DFT results

O on N's site with added H near the interface of Si3N4 on the polar faces of GaN, 1.4 Å into the GaN from interface 1, the Ga face, (0001), of GaN against Si3N4 by r2SCAN (remark: one site in one model; its depth differs with its charge; this method missed its lab check) → N-H bond distance, charge state +2 1.027 Å, nitrogen–hydrogen harmonic stretching wavenumber, charge state +2 3343 cm^-1, anharmonic N-H stretch wavenumber, charge state +2 3178 cm^-1, harmonic ν̃(N–D) for defect charge +2 2443 cm^-1, N-D stretch frequency including anharmonicity, defect charge +2 2354 cm^-1